Task: estimate the r²SCAN result for AmTa4O11 [P6322, hexagonal].
Answer: magnetic moment per atom 0.4 Bohr magnetons per atom

Q: What does r²SCAN give for Ca4AuZn2 [I4/mmm, tetragonal]?
A: The magnetic moment per atom is 0.0 Bohr magnetons per atom.

Q: What does r²SCAN give for TiPd3Zn2 [P4/mmm, tetragonal]?
A: The magnetic moment per atom is 0.1 Bohr magnetons per atom.

Q: What does r²SCAN give for ZrVSn [I4/mmm, tetragonal]?
A: The magnetic moment per atom is 0.0 Bohr magnetons per atom.